Task: estimate the HSE06 on r2SCAN geometries result for InAs (F-43m) with Se on 3.12% of the As sites (5.6×10²⁰ cm⁻³) (periodic array of neutral dopants, at the undoped r2SCAN+rVV10 lattice, no spin-orbit coupling) (remark: this method missed its lab check; the sampled k-points may miss some valleys).
Answer: optical band gap widening (undoped host, same electron concentration, jellium background) 1.449 eV, optical effective mass for the same electron doping modelled by a uniform neutralising background instead of dopants 0.228 m_0 and bare plasma energy of the jellium-doped host at the same electron density 1.83 eV

Q: What does LAK on r2SCAN geometries give for P-doped Ge (Fd-3m, 3.12 at.% substitutional P, 1.4×10²¹ cm⁻³) (periodic neutral impurities, r2SCAN lattice of the undoped host, spin-orbit coupling neglected, conduction band minimum taken at the L point) (remark: the same calculation in HSE06 missed its lab check; the sampled k-points may miss some valleys)?
A: The optical band gap widening (undoped host, same electron concentration, jellium background) is 0.470 eV, the optical effective mass for the same electron doping modelled by a uniform neutralising background instead of dopants is 0.214 m_0 and the bare plasma energy of the jellium-doped host at the same electron density is 2.97 eV.

Task: estimate the r²SCAN result for crystalline GaAs (F-43m) containing 6.25 Mg_Ga impurities per hundred Ga sites (1.4×10²¹ cm⁻³) (without spin-orbit coupling, periodic arrangement of neutral dopant atoms, undoped bulk r2SCAN cell dimensions) (remark: the same calculation in HSE06 missed its lab check).
Answer: increase in the optical gap ΔEg,opt (undoped host, rigid bands, equal hole density) 0.641 eV, Drude effective mass for an equal density of holes in the rigid bands of the undoped host 0.435 m_0 and unscreened plasmon energy of the undoped host at matched hole density in the rigid-band approximation (RBA) 2.09 eV

Task: estimate the r²SCAN result for Sb-doped Ge (Fd-3m, 3.12 at.% substitutional Sb, 1.4×10²¹ cm⁻³) (periodic neutral impurities, r2SCAN lattice of the undoped host, spin-orbit coupling neglected, conduction band minimum taken at the L point) (remark: the same calculation in HSE06 missed its lab check; the sampled k-points may miss some valleys).
Answer: optical band gap widening (undoped host, same electron concentration, jellium background) 0.621 eV, optical effective mass for the same electron doping modelled by a uniform neutralising background instead of dopants 0.201 m_0 and bare plasma energy of the jellium-doped host at the same electron density 3.06 eV

Task: estimate the TASK on r2SCAN geometries result for GaAs (F-43m) with Ge on 6.25% of the As sites (1.4×10²¹ cm⁻³) (periodic array of neutral dopants, at the undoped r2SCAN lattice, no spin-orbit coupling) (remark: the same calculation in HSE06 missed its lab check).
Answer: optical band gap widening 0.536 eV, free-hole optical mass m_opt 0.412 m_0 and intraband plasma frequency 2.14 eV

Task: estimate the TASK on r2SCAN geometries result for InP (space group F-43m) doped with 6.1×10²⁰ cm⁻³ Be occupying 3.12% of the In sublattice (non-SOC calculation, ordered array of charge-neutral dopants, undoped r2SCAN+rVV10 cell parameters) (remark: the same calculation in HSE06 missed its lab check).
Answer: optical band gap widening 0.321 eV, free-hole optical mass m_opt 0.511 m_0 and intraband plasma frequency 1.29 eV

Q: What does LAK on r2SCAN geometries give for InP (F-43m) with Mg on 3.12% of the In sites (6.1×10²⁰ cm⁻³) (periodic array of neutral dopants, at the undoped r2SCAN+rVV10 lattice, no spin-orbit coupling) (remark: the same calculation in HSE06 missed its lab check)?
A: The increase in the optical gap ΔEg,opt (undoped host, rigid bands, equal hole density) is 0.315 eV, the Drude effective mass for an equal density of holes in the rigid bands of the undoped host is 0.551 m_0 and the unscreened plasmon energy of the undoped host at matched hole density in the rigid-band approximation (RBA) is 1.24 eV.

Q: What does r²SCAN give for ZnO (hexagonal, P63mc) with 2.78% Nb occupancy on the Zn site (1.2×10²¹ cm⁻³) (periodic array of neutral dopants, at the undoped r2SCAN lattice, site symmetry m, no spin-orbit coupling) (remark: the same calculation in HSE06 missed its lab check; another form is close in energy, and other methods may prefer it; dopant states pin the Fermi level, so the carrier count is an estimate)?
A: The rigid-band blue shift of the absorption edge of the undoped host at the same electron density is 1.538 eV, the m*_opt (undoped host, rigid bands, same electron concentration) is 0.503 m_0 and the unscreened ħω_p (undoped host, rigid bands, same electron concentration) is 2.05 eV.

Q: What does TASK on r2SCAN geometries give for ZnO (P63mc) with Si on 6.25% of the Zn sites (2.6×10²¹ cm⁻³) (periodic array of neutral dopants, at the undoped r2SCAN lattice, no spin-orbit coupling) (remark: the same calculation in HSE06 missed its lab check)?
A: The rigid-band blue shift of the absorption edge of the undoped host at the same electron density is 2.733 eV, the m*_opt (undoped host, rigid bands, same electron concentration) is 0.668 m_0 and the unscreened ħω_p (undoped host, rigid bands, same electron concentration) is 3.31 eV.

Task: estimate the LAK on r2SCAN geometries result for ZnO (hexagonal, P63mc) with 6.25% Hf occupancy on the Zn site (2.6×10²¹ cm⁻³) (without spin-orbit coupling, periodic arrangement of neutral dopant atoms, undoped bulk r2SCAN cell dimensions) (remark: the same calculation in HSE06 missed its lab check).
Answer: rigid-band blue shift of the absorption edge of the undoped host at the same electron density 2.721 eV, m*_opt (undoped host, rigid bands, same electron concentration) 0.697 m_0 and unscreened ħω_p (undoped host, rigid bands, same electron concentration) 3.24 eV

Task: estimate the TASK on r2SCAN geometries result for ZnO (P63mc) with In on 2.08% of the Zn sites (8.8×10²⁰ cm⁻³) (periodic array of neutral dopants, at the undoped r2SCAN lattice, no spin-orbit coupling) (remark: the same calculation in HSE06 missed its lab check).
Answer: rigid-band blue shift of the absorption edge of the undoped host at the same electron density 1.097 eV, m*_opt (undoped host, rigid bands, same electron concentration) 0.432 m_0 and unscreened ħω_p (undoped host, rigid bands, same electron concentration) 1.68 eV

Task: estimate the HSE06 on r2SCAN geometries result for In2O3 (Ia-3) with W on 6.25% of the In sites (1.9×10²¹ cm⁻³) (periodic array of neutral dopants, site beside 6 O, at the undoped r2SCAN lattice, site symmetry 2, no spin-orbit coupling) (remark: this method missed its lab check; another form is close in energy, and other methods may prefer it).
Answer: rigid-band blue shift of the absorption edge of the undoped host at the same electron density 1.735 eV, m*_opt (undoped host, rigid bands, same electron concentration) 0.440 m_0 and unscreened ħω_p (undoped host, rigid bands, same electron concentration) 2.45 eV